DFT results

monoclinic PbTb2Te4 (space group #10) by DFT-HSE06 (remark: 4f levels left out) → calculated least direct gap 1.65 eV, calculated band gap with spin-orbit coupling 1.35 eV; vs observed: PbTb2Te4 (phase not stated): band gap 0.49 eV